DFT results

KTlAl2O4 (Pbca, #61)
functional: r²SCAN
magnetic moment: 0.00 Bohr magnetons per atom

CsIn(TeO3)Br2 (P-1), temperature: 300
functional: Boltzmann equation in r²SCAN
remark: relaxed again to a volume 8% smaller than its try's
mean relative phonon linewidth at 300 K (BTE, r2SCAN): 8.38 %

CaGa3N3 (R3m)
functional: HSE
calculated energy band gap: 2.46 eV

Pt2Se3S (P-3m1)
functional: HSE06+D3
calculated energy band gap: 0.00 eV

PbCu2O2 (C2/c, #15), temperature: 300
functional: Boltzmann equation in PET-OMAD, on a structure that the potential relaxed and DFT didn't
off-diagonal share of the lattice thermal conductivity at 300 K in an MLIP-based BTE calculation: 13.17 %
fractional four-phonon scattering rate Γ4/Γ_tot of heat-carrying phonons at 300 K from the Boltzmann transport equation (BTE) using an ML interatomic potential: 30.2 %
cutoff MFP giving half of the total lattice thermal conductivity at 300 K by the BTE with a machine-learned force field: 5.2 nm
a-axis lattice thermal conductivity at 300 K (BTE, machine-learned potential): 1.27 W/m·K
phononic thermal conductivity κph parallel to the crystallographic b axis at 300 K from the BTE with a machine learning potential (MLP): 1.38 W/m·K
MLIP-based BTE lattice thermal conductivity along c at 300 K: 1.58 W/m·K

ordered In0.25Al0.75As (I-42m, #121)
functional: HSE
heat of formation: -0.54 eV per atom

Cu2MgO4 (I41/a, #88), element: Mg
functional: r²SCAN+U, harmonic
RMS displacement of Mg along one axis at 298 K (r2SCAN+U): 0.094 Å

LiBiS2 (Fd-3m, #227)
functional: HSEsol, of the electrons alone, at long wavelengths
optical refractive index: 2.950
birefringence magnitude: 0.000